First-principles data

WSSe in Pnma, sheet, 1 layer | rVV10 | hole mass (harmonic mean over directions): 0.444 m_e
HfTiSnS6 in Cm, sheet, 3 layers | DFT-LDA | hole mass (harmonic mean over directions): 0.372 m_e
In1 Se3 Y1 in P3m1, #156 | mTASK | hole mass (harmonic mean over directions): 0.807 m_e
Rb2ReI6 in Fm-3m | hybrid DFT (HSE06) (remark: not the ground state; doubtful) | hole mass (harmonic mean over directions): 0.908 m_e
Al1 Nb1 O5 Sr1 in C2/c, #15 | DFT (r2SCAN) | hole mass (harmonic mean over directions): 2.256 m_e
Pt1 S4 Se2 Sn2 in Cm, #8 | r²SCAN-L (remark: doubtful) | hole mass (harmonic mean over directions): 0.649 m_e
MgCd2SSe2 in Cmc21 | PBEsol+D3 | hole mass (harmonic mean over directions): 0.374 m_e
Cu4 Hg2 S4 Se1 Si2 Te3 in P1, #1 | DFT (r2SCAN) | hole mass (harmonic mean over directions): 0.213 m_e | energy of mixing from Cu2HgSiS2Se2 and Cu2HgSiS2Te2 in the C2 structure: 5.609 meV/atom
CsRb3Ge2Cl6Br2 in Amm2 | DFT-LDA (remark: doubtful) | hole mass (harmonic mean over directions): 0.228 m_e
Hg1 S2 Se2 Zn3 in Pmm2, #25 | DFT (r2SCAN) | hole mass (harmonic mean over directions): 0.300 m_e
Ca2 O8 Se1 W1 in P2/c, #13 | DFT (r2SCAN) | hole mass (harmonic mean over directions): 2.348 m_e
Li8Be4SnGe3 in P-43m | DFT (r2SCAN) | hole mass (harmonic mean over directions): 0.108 m_e | energy of mixing from Li2BeSn and Li2BeGe in the F-43m structure: 10.54 meV/atom
Cd1 Mg1 S1 Se1 in Cm, #8 | r²SCAN-L | hole mass (harmonic mean over directions): 0.621 m_e
Li3 Na2 O4 Ru1 in C2, #5 | DFT (r2SCAN) | hole mass (harmonic mean over directions): 2.328 m_e | largest spin moment on one atom: 2.247 μB | energy of mixing from Li5RuO4 and Na5RuO4 in the C2/m structure: 39.57 meV/atom
Ba2 Ca1 O12 Sr1 Ti4 in I4mm, #107 | DFT (PBEsol) (remark: doubtful) | hole mass (harmonic mean over directions): 1.386 m_e
Na2Li2HfO4 in C2/m | DFT (r2SCAN) (remark: doubtful) | hole mass (harmonic mean over directions): 1.434 m_e